DFT results

Calculations on Na2YMnO4 (C2/c) with r2SCAN+U yield a nearest neighbours (Mn–O) of 1.95 Å, a nearest neighbours (Y–O) of 2.23 Å and a nearest neighbours (Na–O) of 2.29 Å.
With r2SCAN meta-GGA, we obtain for Hf6SnTa (Pm-3) a nearest neighbours (Hf–Hf) of 2.72 Å, a nearest neighbours (Hf–Ta) of 3.10 Å and a nearest neighbours (Hf–Sn) of 3.12 Å.
With r2SCAN meta-GGA, we obtain for Ag5PdZn6 (Immm) a nearest neighbours (Pd–Zn) of 2.62 Å and a nearest neighbours (Ag–Zn) of 2.68 Å.
With r2SCAN meta-GGA, we obtain for Ac3Al4LaO12 (R-3m) a nearest neighbours (Al–O) of 1.92 Å, a nearest neighbours (La–O) of 2.69 Å and a nearest neighbours (Ac–O) of 2.71 Å.
Calculations on B2GaRh5Zn2 (P4/mbm) with r2SCAN meta-GGA yield a nearest neighbours (Rh–B) of 2.12 Å, a nearest neighbours (Rh–Ga) of 2.54 Å and a nearest neighbours (Zn–B) of 2.58 Å.
With r2SCAN+rVV10, we obtain for Bi2SbSc4Se (P2/m) a nearest neighbours (Sc–Se) of 2.83 Å, a nearest neighbours (Sc–Sb) of 2.88 Å and a nearest neighbours (Sc–Bi) of 2.94 Å.
Calculations on Cl8CuMn2Tl (P-3) with r2SCAN+U+rVV10 yield a nearest neighbours (Mn–Cl) of 2.28 Å, a nearest neighbours (Cu–Cl) of 2.36 Å and a nearest neighbours (Tl–Cl) of 3.47 Å.
Calculations on Al2Pd2Sr (P4/nmm) with r2SCAN meta-GGA yield a nearest neighbours (Pd–Al) of 2.52 Å and a nearest neighbours (Sr–Pd) of 3.32 Å.
Calculations on Ir3TiZr2 (Imma) with r2SCAN meta-GGA yield a nearest neighbours (Ti–Ir) of 2.65 Å, a nearest neighbours (Zr–Ir) of 2.80 Å and a nearest neighbours (Zr–Zr) of 2.85 Å.
With r2SCAN+rVV10, we obtain for CCrSr (P4/nmm) a nearest neighbours (Cr–C) of 2.02 Å and a nearest neighbours (Sr–C) of 3.15 Å.
With r2SCAN meta-GGA, we obtain for Al2PtRu (P4/mmm) a nearest neighbours (Pt–Al) of 2.61 Å and a nearest neighbours (Ru–Al) of 2.61 Å.
Calculations on MgNbO6Ru (P42nm) with r2SCAN meta-GGA yield a nearest neighbours (Ru–O) of 1.93 Å, a nearest neighbours (Nb–O) of 1.95 Å and a nearest neighbours (Mg–O) of 2.06 Å.
Calculations on Ti2FeNi9 (P4/mmm) with r2SCAN meta-GGA yield a nearest neighbours (Fe–Ni) of 2.48 Å, a nearest neighbours (Ni–Ni) of 2.48 Å and a nearest neighbours (Ti–Ni) of 2.51 Å.
With r2SCAN+rVV10, we obtain for InSe3Si (C2/m) a nearest neighbours (Si–Se) of 2.28 Å and a nearest neighbours (In–Se) of 2.75 Å.
With r2SCAN+rVV10, we obtain for C24H30N8NiO12 (P-1) a nearest neighbours (N–H) of 1.02 Å, a nearest neighbours (C–H) of 1.08 Å, a nearest neighbours (O–N) of 1.22 Å, a nearest neighbours (C–O) of 1.25 Å, a nearest neighbours (C–C) of 1.39 Å and a nearest neighbours (Ni–N) of 2.03 Å.
With r2SCAN meta-GGA, we obtain for As2NaNiRb (Cmcm) a nearest neighbours (Ni–As) of 2.34 Å, a nearest neighbours (Na–Ni) of 2.91 Å and a nearest neighbours (Rb–As) of 3.51 Å.
Calculations on Ba5N5W (C2/m) with r2SCAN+rVV10 yield a nearest neighbours (W–N) of 1.87 Å and a nearest neighbours (Ba–N) of 2.65 Å.
With r2SCAN meta-GGA, we obtain for LaPtGeSi (Cmcm) a nearest neighbours (Pt–Si) of 2.45 Å, a nearest neighbours (Pt–Ge) of 2.52 Å and a nearest neighbours (La–Si) of 3.27 Å.
With r2SCAN+U, we obtain for Ag2Cl8Cs3Pu (C2/m) a nearest neighbours (Ag–Cl) of 2.39 Å, a nearest neighbours (Pu–Cl) of 2.70 Å and a nearest neighbours (Cs–Cl) of 3.24 Å.
Calculations on GaIr4Zn5 (C2/m) with r2SCAN meta-GGA yield a nearest neighbours (Ir–Ga) of 2.57 Å, a nearest neighbours (Ir–Zn) of 2.57 Å and a nearest neighbours (Zn–Ga) of 2.61 Å.
Calculations on Ge2La6SbSe3 (C2/m) with r2SCAN+rVV10 yield a nearest neighbours (La–Ge) of 3.04 Å, a nearest neighbours (La–Se) of 3.08 Å and a nearest neighbours (La–Sb) of 3.16 Å.
Calculations on GaPt5Sn (P4/mmm) with r2SCAN meta-GGA yield a nearest neighbours (Pt–Sn) of 2.72 Å, a nearest neighbours (Pt–Ga) of 2.75 Å and a nearest neighbours (Pt–Pt) of 2.75 Å.
With r2SCAN+rVV10, we obtain for C6H6Br2Cl2CuN4 (P21/c) a nearest neighbours (H–Cl) of 2.25 Å.
With r2SCAN meta-GGA, we obtain for BaPd6Ag6 (Immm) a nearest neighbours (Pd–Pd) of 2.69 Å, a nearest neighbours (Ag–Ag) of 2.72 Å, a nearest neighbours (Pd–Ag) of 2.72 Å and a nearest neighbours (Ba–Ag) of 3.29 Å.
Calculations on MgO12P3Ti2 (R-3c) with r2SCAN+U yield a nearest neighbours (P–O) of 1.53 Å, a nearest neighbours (Ti–O) of 1.91 Å and a nearest neighbours (Mg–O) of 2.15 Å.
Calculations on Bi4Sn2Sr3 (C2/c) with r2SCAN+rVV10 yield a nearest neighbours (Sn–Sn) of 2.95 Å, a nearest neighbours (Sn–Bi) of 2.96 Å and a nearest neighbours (Sr–Bi) of 3.30 Å.
Calculations on TlMgRuF6 (Cm) with r2SCAN meta-GGA yield a nearest neighbours (Mg–F) of 1.94 Å, a nearest neighbours (Ru–F) of 1.97 Å and a nearest neighbours (Tl–F) of 2.78 Å.
With r2SCAN meta-GGA, we obtain for Ba2Au5In3 (Ibam) a nearest neighbours (Au–In) of 2.74 Å and a nearest neighbours (Ba–Au) of 3.40 Å.
With r2SCAN+U, we obtain for I6Na2PuRb (R3) a nearest neighbours (Pu–I) of 3.12 Å, a nearest neighbours (Na–I) of 3.18 Å and a nearest neighbours (Rb–I) of 3.56 Å.
With r2SCAN meta-GGA, we obtain for Sc6Mg2Al (P-3m1) a nearest neighbours (Sc–Al) of 2.94 Å, a nearest neighbours (Sc–Sc) of 2.99 Å and a nearest neighbours (Sc–Mg) of 3.09 Å.
With r2SCAN meta-GGA, we obtain for W3MoMn8 (P3m1) a nearest neighbours (Mn–Mn) of 2.33 Å, a nearest neighbours (W–Mn) of 2.79 Å and a nearest neighbours (Mo–Mn) of 2.80 Å.
With r2SCAN meta-GGA, we obtain for IrLa6Zn5 (Cmmm) a nearest neighbours (La–Ir) of 3.07 Å and a nearest neighbours (La–Zn) of 3.14 Å.